Crystal & Space group & Functional & Result \\
\hline
orthorhombic K$_2$NaLuP$_2$ & #72 & r2SCAN+rVV10 & c-axis hole mass m$_h$,c 0.65 m_0; hole eff. mass (a direction) 1.1 m_0; b-axis hole mass m$_h$,b 34 m_0 \\
monoclinic SrSbO$_2$F & #11 & DFT-r2SCAN & m* of holes at 2° from the a-axis 0.55 m_0; b-axis hole mass m$_h$,b 1.1 m_0; hole effective mass m$_h$* at 2° from the (001) normal 7.4 m_0 \\
Be2Si2AsP3 & C2 & DFT-r2SCAN & m* of holes at 19° from the a-axis 0.34 m_0; b-axis hole mass m$_h$,b 0.41 m_0; hole effective mass m$_h$* at 19° from the (001) normal 0.51 m_0 \\
Na2TlBiBr6 & R3 & r2SCAN+rVV10 & hole effective mass in the ab plane 1.1 m_0; c-axis hole mass m$_h$,c 1.3 m_0 \\
triclinic C$_8$H$_8$CaO$_8$ & #2 & r2SCAN+rVV10 & m* of holes at 10° from the a-axis 38 m_0 \\
monoclinic Na$_2$TlBiSe$_4$ & #10 & r2SCAN+rVV10 & b-axis hole mass m$_h$,b 0.48 m_0; m$_h$ at 17° to the (100) plane normal 0.89 m_0; hole effective mass at 17° from the c axis 3.2 m_0 \\
trigonal ordered MoTe$_{0.5}$Se$_{1.5}$ & #156 & r2SCAN+rVV10 & hole effective mass in the ab plane 0.97 m_0; c-axis hole mass m$_h$,c 7.0 m_0 \\
triclinic C$_{14}$H$_9$ClF$_2$O$_2$S & #2 & r2SCAN+rVV10 & m* of holes at 3° from the a-axis 16 m_0 \\
rhombohedral CaBi$_2$FeO$_6$ & #146 & r2SCAN+U & hole effective mass in the ab plane 8.1 m_0; c-axis hole mass m$_h$,c 9.6 m_0 \\
monoclinic RbAuInCl$_6$ & #5 & r2SCAN+rVV10 & b-axis hole mass m$_h$,b 14 m_0; m$_h$ at 2° to the (100) plane normal 29 m_0 \\
triclinic BiCuMo$_2$O$_8$ & #1 & DFT-r2SCAN & hole effective mass at 10° from [1$\bar{1}$0] 2.8 m_0; m$_h$ at 21° to the (100) plane normal 4.9 m_0; hole effective mass m$_h$* at 9° from the (001) normal 22 m_0 \\
monoclinic C$_{18}$H$_{13}$NO & #15 & r2SCAN+rVV10 & hole effective mass at 4° from the c axis 20 m_0 \\
C14H17NO3 & Cc & r2SCAN+rVV10 & b-axis hole mass m$_h$,b 1.9 m_0; hole eff. mass (a direction) 6.8 m_0 \\
rhombohedral Cs$_3$Sc$_3$ZrS$_8$ & #166 & r2SCAN+rVV10 & hole effective mass in the ab plane 0.50 m_0; c-axis hole mass m$_h$,c 21 m_0 \\
tetragonal Gd$_2$Mo$_2$O$_7$ & #88 & r2SCAN+U & hole effective mass in the ab plane 1.4 m_0; c-axis hole mass m$_h$,c 4.5 m_0 \\
triclinic SrBiVO$_5$ & #2 & DFT-r2SCAN & hole effective mass at 6° from the b axis 1.1 m_0; m* of holes at 9° from the a-axis 4.4 m_0; hole effective mass m$_h$* at 9° from the (001) normal 6.3 m_0 \\